According to r2SCAN meta-GGA, an O atom (bonded to 1 In, 1 Ga and 1 Zn; 3.15 Å from the defect) at interstitial H (charge -1; as H on metal; nearest metals Ga at 1.6 Å, Zn at 1.8 Å, Ga at 3.0 Å, Zn at 3.2 Å and Ga at 3.3 Å) in low-density amorphous InGaZnO4 (5.24 g/cm³) (remark: not checked against measurements; a learned potential made the glass; usually not the lowest form at this charge; without the cell's charged background, about 0.2 eV higher per unit of positive charge; with the core hole its sign may differ) has an O 1s binding energy shift in the initial-state approximation, relative to the O mean in the pristine film of -0.50 eV and an initial-state ΔBE(O 1s) vs. the same atom without the defect of 0.01 eV. At the r2SCAN meta-GGA level, an O atom (bonded to 2 In and 2 Zn; 3.90 Å from the defect) at interstitial H (charge -1; as H on metal; nearest metals Ga at 1.6 Å, Zn at 1.9 Å, Zn at 2.3 Å, In at 3.0 Å and Zn at 3.2 Å) in amorphous In-Ga-Zn oxide (In:Ga:Zn = 1:1:2) (remark: not checked against measurements; a learned potential made the glass; usually not the lowest form at this charge; includes a lasting rearrangement of the glass; without the cell's charged background, about 0.2 eV higher per unit of positive charge; with the core hole its sign may differ) shows an O 1s binding energy shift in the initial-state approximation, relative to the O mean in the pristine film of 0.16 eV and an initial-state ΔBE(O 1s) vs. the same atom without the defect of -0.23 eV. At the r2SCAN meta-GGA level, an O atom (bonded to 4 In; 2.49 Å from the defect) at an O vacancy holding two H (charge 0; as two H on metals; the missing O was bonded to 4 In; nearest metals In at 2.1 Å, In at 2.2 Å, In at 2.2 Å, In at 2.3 Å and Zn at 3.5 Å) in amorphous ternary oxide containing indium and zinc in a mole ratio of 1 to 1 (remark: not checked against measurements; a learned potential made the glass; with the core hole its sign may differ) shows an O 1s binding energy shift in the initial-state approximation, relative to the O mean in the pristine film of 0.21 eV and an initial-state ΔBE(O 1s) vs. the same atom without the defect of 0.06 eV. According to r2SCAN meta-GGA, an O atom (bonded to 2 In and 2 Zn; 1.88 Å from the defect) at an O vacancy (charge +2; the missing O was bonded to 3 In and 1 Zn; nearest metals Zn at 1.9 Å, In at 2.1 Å, In at 2.4 Å, In at 2.9 Å and In at 3.3 Å) in amorphous ternary oxide containing indium and zinc in a mole ratio of 2 to 1 (remark: not checked against measurements; a learned potential made the glass; includes a lasting rearrangement of the glass; without the cell's charged background, about 0.2 eV higher per unit of positive charge; with the core hole its sign may differ) has an O 1s binding energy shift in the initial-state approximation, relative to the O mean in the pristine film of 0.03 eV and an initial-state ΔBE(O 1s) vs. the same atom without the defect of 0.21 eV. According to r2SCAN meta-GGA, an O atom (neighbours In at 2.13 Å (which has 6 O), In at 2.13 Å (5 O), In at 2.21 Å (6 O), In at 2.31 Å (5 O); 2.99 Å from the defect) at an O vacancy holding one H (charge +1; as H on metal; the missing O was bonded to 4 In; nearest metals In at 2.2 Å, In at 2.2 Å, In at 2.4 Å, In at 2.6 Å and In at 3.6 Å) in amorphous In2O3 (remark: not checked against measurements; a learned potential made the glass; includes a lasting rearrangement of the glass; without the cell's charged background, about 0.2 eV higher per unit of positive charge; with the core hole its sign may differ) has an O 1s binding energy shift in the initial-state approximation, relative to the O mean in the pristine film of -0.05 eV and an initial-state ΔBE(O 1s) vs. the same atom without the defect of 0.67 eV. According to r2SCAN meta-GGA, an O atom (bonded to 1 In, 1 Ga and 1 Zn; 3.76 Å from the defect) at an O vacancy holding one H (charge +1; as H on metal; the missing O was bonded to 1 Ga and 2 Zn; nearest metals Ga at 1.7 Å, Zn at 1.9 Å, Zn at 2.9 Å, Ga at 3.4 Å and Zn at 3.4 Å) in amorphous In-Ga-Zn-O (In:Ga:Zn = 1:1:4) (remark: not checked against measurements; a learned potential made the glass; without the cell's charged background, about 0.2 eV higher per unit of positive charge; with the core hole its sign may differ) has an O 1s binding energy shift in the initial-state approximation, relative to the O mean in the pristine film of -0.14 eV and an initial-state ΔBE(O 1s) vs. the same atom without the defect of 0.07 eV. According to r2SCAN meta-GGA, an O atom (bonded to 1 Ga and 2 Zn; to 1 Ga and 3 Zn without the defect; 3.82 Å from the defect) at interstitial H (charge +1; as a hydroxyl; nearest metals Zn at 2.4 Å, Ga at 2.5 Å, In at 2.6 Å, In at 2.7 Å and In at 2.7 Å) in amorphous In-Ga-Zn-O (In:Ga:Zn = 2:1:1) (remark: not checked against measurements; a learned potential made the glass; without the cell's charged background, about 0.2 eV higher per unit of positive charge; with the core hole its sign may differ) has an O 1s binding energy shift in the initial-state approximation, relative to the O mean in the pristine film of 0.18 eV and an initial-state ΔBE(O 1s) vs. the same atom without the defect of -0.31 eV. At the r2SCAN meta-GGA level, an O atom (bonded to 4 Zn; 3.35 Å from the defect) at an O vacancy holding one H (charge +1; as H on metal; the missing O was bonded to 4 Zn; nearest metals Zn at 1.8 Å, Zn at 2.0 Å, Zn at 2.5 Å, Zn at 3.0 Å and Ga at 3.0 Å) in amorphous Ga-Zn oxide (Ga:Zn = 1:2) (remark: not checked against measurements; a learned potential made the glass; without the cell's charged background, about 0.2 eV higher per unit of positive charge; with the core hole its sign may differ) shows an O 1s binding energy shift in the initial-state approximation, relative to the O mean in the pristine film of -0.36 eV and an initial-state ΔBE(O 1s) vs. the same atom without the defect of 0.02 eV. According to r2SCAN meta-GGA, an O atom (bonded to 1 In, 1 Ga and 1 Zn; to 1 In, 1 Ga and 2 Zn without the defect; 3.96 Å from the defect) at interstitial H (charge -1; as H on metal; nearest metals Ga at 1.6 Å, Ga at 1.7 Å, Ga at 2.9 Å, Ga at 3.1 Å and Ga at 3.2 Å) in amorphous In-Ga-Zn oxide (In:Ga:Zn = 1:4:1) (remark: not checked against measurements; a learned potential made the glass; usually not the lowest form at this charge; without the cell's charged background, about 0.2 eV higher per unit of positive charge; with the core hole its sign may differ) has an O 1s binding energy shift in the initial-state approximation, relative to the O mean in the pristine film of -0.62 eV and an initial-state ΔBE(O 1s) vs. the same atom without the defect of -0.48 eV. At the r2SCAN meta-GGA level, an O atom (bonded to 2 Ga and 1 Zn; 2.59 Å from the defect) at an O vacancy (charge +2; the missing O was bonded to 2 Ga and 1 Zn; nearest metals Zn at 2.1 Å, Ga at 2.7 Å, Ga at 2.9 Å, Ga at 3.3 Å and Ga at 3.3 Å) in amorphous In-Ga-Zn-O (In:Ga:Zn = 1:2:1) (remark: not checked against measurements; a learned potential made the glass; includes a lasting rearrangement of the glass; without the cell's charged background, about 0.2 eV higher per unit of positive charge; with the core hole its sign may differ) shows an O 1s binding energy shift in the initial-state approximation, relative to the O mean in the pristine film of 0.01 eV and an initial-state ΔBE(O 1s) vs. the same atom without the defect of -0.14 eV. According to r2SCAN meta-GGA, an O atom (bonded to 3 Ga; 3.62 Å from the defect) at an O vacancy holding two H (charge +2; as one H on metal and a hydroxyl; the missing O was bonded to 4 Ga; nearest metals Ga at 1.8 Å, Ga at 2.0 Å, Ga at 2.2 Å, Ga at 2.2 Å and Ga at 3.3 Å) in amorphous ternary oxide containing indium and gallium in a mole ratio of 1 to 2 (remark: not checked against measurements; a learned potential made the glass; without the cell's charged background, about 0.2 eV higher per unit of positive charge; with the core hole its sign may differ) has an O 1s binding energy shift in the initial-state approximation, relative to the O mean in the pristine film of 0.62 eV and an initial-state ΔBE(O 1s) vs. the same atom without the defect of 0.13 eV. At the r2SCAN meta-GGA level, an O atom (neighbours Ga at 1.88 Å (which has 5 O), Zn at 2.08 Å (5 O), In at 2.09 Å (5 O), Zn at 2.19 Å (5 O); 3.2 Å from the defect) at an O vacancy holding one H (charge +1; as H on metal; the missing O was bonded to 3 In; nearest metals In at 2.1 Å, In at 2.2 Å, In at 2.6 Å, Zn at 3.3 Å and Zn at 3.5 Å) in amorphous In-Ga-Zn-O (In:Ga:Zn = 3:1:2) (remark: not checked against measurements; a learned potential made the glass; without the cell's charged background, about 0.2 eV higher per unit of positive charge; with the core hole its sign may differ) shows an O 1s binding energy shift in the initial-state approximation, relative to the O mean in the pristine film of 0.15 eV and an initial-state ΔBE(O 1s) vs. the same atom without the defect of -0.25 eV. According to r2SCAN meta-GGA, an O atom (bonded to 4 In; 3.42 Å from the defect) at an O vacancy holding one H (charge -1; as H on metal; the missing O was bonded to 2 In and 1 Ga; nearest metals In at 1.7 Å, In at 1.8 Å, In at 2.1 Å, In at 3.0 Å and In at 3.6 Å) in amorphous In-Ga-Zn-O (In:Ga:Zn = 4:1:1) (remark: not checked against measurements; a learned potential made the glass; it may ionize in a larger cell; metals trap two of the electrons, and in HSE06 such forms are almost never as stable as charge +1; without the cell's charged background, about 0.2 eV higher per unit of positive charge; with the core hole its sign may differ) has an O 1s binding energy shift in the initial-state approximation, relative to the O mean in the pristine film of 0.23 eV and an initial-state ΔBE(O 1s) vs. the same atom without the defect of -0.21 eV. According to r2SCAN meta-GGA, an O atom (bonded to 2 In and 1 Zn; 3.93 Å from the defect) at an O vacancy holding one H (charge -1; as H on metal; the missing O was bonded to 1 In and 3 Zn; nearest metals Zn at 1.9 Å, Zn at 2.0 Å, Zn at 2.1 Å, In at 2.1 Å and Zn at 3.0 Å) in amorphous ternary oxide containing indium and zinc in a mole ratio of 1 to 3 (remark: not checked against measurements; a learned potential made the glass; it may ionize in a larger cell; metals trap two of the electrons, and in HSE06 such forms are almost never as stable as charge +1; without the cell's charged background, about 0.2 eV higher per unit of positive charge; with the core hole its sign may differ) has an O 1s binding energy shift in the initial-state approximation, relative to the O mean in the pristine film of -0.13 eV and an initial-state ΔBE(O 1s) vs. the same atom without the defect of 0.12 eV. According to r2SCAN meta-GGA, an O atom (bonded to 2 In, 1 Ga and 1 Zn; 3.75 Å from the defect) at interstitial H (charge +1; as a hydroxyl; nearest metals Ga at 2.4 Å, In at 2.6 Å, In at 2.6 Å, Zn at 2.7 Å and Zn at 2.9 Å) in amorphous In-Ga-Zn-O (In:Ga:Zn = 1:3:6) (remark: not checked against measurements; a learned potential made the glass; without the cell's charged background, about 0.2 eV higher per unit of positive charge; with the core hole its sign may differ) has an O 1s binding energy shift in the initial-state approximation, relative to the O mean in the pristine film of 0.12 eV and an initial-state ΔBE(O 1s) vs. the same atom without the defect of 0.07 eV. According to r2SCAN meta-GGA, an O atom (bonded to 2 In and 2 Ga; 3.92 Å from the defect) at interstitial H (charge +1; as a hydroxyl; nearest metals In at 2.4 Å, Ga at 2.6 Å, In at 2.7 Å, In at 2.9 Å and Ga at 3.2 Å) in amorphous ternary oxide containing indium and gallium in a mole ratio of 3 to 1 (remark: not checked against measurements; a learned potential made the glass; without the cell's charged background, about 0.2 eV higher per unit of positive charge; with the core hole its sign may differ) has an O 1s binding energy shift in the initial-state approximation, relative to the O mean in the pristine film of 0.26 eV and an initial-state ΔBE(O 1s) vs. the same atom without the defect of 0.04 eV. At the r2SCAN meta-GGA level, an O atom (bonded to 3 In and 1 Zn; 3.88 Å from the defect) at interstitial H (charge -1; as H on metal; nearest metals In at 1.8 Å, Zn at 2.2 Å, Zn at 2.9 Å, Zn at 2.9 Å and Ga at 3.1 Å) in amorphous In-Ga-Zn-O (In:Ga:Zn = 1:3:2) (remark: not checked against measurements; a learned potential made the glass; usually not the lowest form at this charge; includes a lasting rearrangement of the glass; without the cell's charged background, about 0.2 eV higher per unit of positive charge; with the core hole its sign may differ) shows an O 1s binding energy shift in the initial-state approximation, relative to the O mean in the pristine film of 0.02 eV and an initial-state ΔBE(O 1s) vs. the same atom without the defect of 0.12 eV. According to r2SCAN meta-GGA, an O atom (bonded to 2 In and 2 Zn; 2.97 Å from the defect) at interstitial H (charge +1; as a hydroxyl; nearest metals Zn at 2.2 Å, In at 2.5 Å, In at 2.6 Å, In at 2.7 Å and In at 2.9 Å) in amorphous In-Ga-Zn-O (In:Ga:Zn = 10:1:1) (remark: not checked against measurements; a learned potential made the glass; without the cell's charged background, about 0.2 eV higher per unit of positive charge; with the core hole its sign may differ) has an O 1s binding energy shift in the initial-state approximation, relative to the O mean in the pristine film of -0.21 eV and an initial-state ΔBE(O 1s) vs. the same atom without the defect of 0.06 eV. At the r2SCAN meta-GGA level, an O atom (bonded to 2 In, 1 Ga and 1 Zn; 2.85 Å from the defect) at interstitial H (charge -1; as H on metal; nearest metals Ga at 1.8 Å, In at 2.0 Å, In at 2.7 Å, In at 3.0 Å and Ga at 3.0 Å) in amorphous In-Ga-Zn-O (In:Ga:Zn = 2:2:1) (remark: not checked against measurements; a learned potential made the glass; usually not the lowest form at this charge; without the cell's charged background, about 0.2 eV higher per unit of positive charge; with the core hole its sign may differ) shows an O 1s binding energy shift in the initial-state approximation, relative to the O mean in the pristine film of 0.22 eV and an initial-state ΔBE(O 1s) vs. the same atom without the defect of 0.11 eV. At the r2SCAN meta-GGA level, an O atom (bonded to 1 Ga and 2 Zn; 3.62 Å from the defect) at interstitial H (charge -1; as H on metal; nearest metals Ga at 1.7 Å, Ga at 1.8 Å, Ga at 3.2 Å, Ga at 3.3 Å and Ga at 3.6 Å) in amorphous Ga-Zn oxide (Ga:Zn = 2:1) (remark: not checked against measurements; a learned potential made the glass; usually not the lowest form at this charge; includes a lasting rearrangement of the glass; without the cell's charged background, about 0.2 eV higher per unit of positive charge; with the core hole its sign may differ) shows an O 1s binding energy shift in the initial-state approximation, relative to the O mean in the pristine film of -0.65 eV and an initial-state ΔBE(O 1s) vs. the same atom without the defect of -0.22 eV. According to r2SCAN meta-GGA, an O atom (bonded to 2 In and 1 Ga; 2.60 Å from the defect) at interstitial H (charge -1; as H on metal; nearest metals Ga at 1.6 Å, In at 1.8 Å, Ga at 3.3 Å, In at 3.3 Å and In at 3.5 Å) in amorphous ternary oxide containing indium and gallium in a mole ratio of 1 to 1 (remark: not checked against measurements; a learned potential made the glass; usually not the lowest form at this charge; includes a lasting rearrangement of the glass; without the cell's charged background, about 0.2 eV higher per unit of positive charge; with the core hole its sign may differ) has an O 1s binding energy shift in the initial-state approximation, relative to the O mean in the pristine film of -0.40 eV and an initial-state ΔBE(O 1s) vs. the same atom without the defect of -0.23 eV.